Simulation summary

* clean W(110) surface, surface W atom (bonded to 10 W, and to Si of the adsorbate; 0.1 Å above the adsorbate-free surface's top heavy atom; one of 2 alike) beside reacted SiCl4 (split into ClSi (on W) and 3 × Cl (on W)), coverage 0.88 per nm²: r²SCAN on r²SCAN+rVV10 geometries (remark: other products may be lower) ground-state partial charge on W from Bader analysis 0.10 e, final-state partial charge on W from Bader analysis, including the charge of the core hole -0.49 e